Compound	Symmetry	System	Functional	Remark	Result
2H-tungsten(IV) selenide	-	phosphorus–nitrogen defect pair (PSe–NSe)	r²SCAN	-	binding energy (positive if bound) for (N_{Se}-P_{Se})× from N_{Se}× + P_{Se}× 0.20 eV; binding energy (positive if bound) for (N_{Se}-P_{Se})′ from N_{Se}× + P_{Se}′ 0.01 eV
AsS	Pbcn	Cl on S's site, site 8d at 0.13 0.12 0.45	r2SCAN+rVV10 with HSE06 band edges	further charges may be stable	(+/−) thermodynamic transition level above the valence band edge 0.90 eV; (+/−) thermodynamic transition level below the conduction band edge 0.31 eV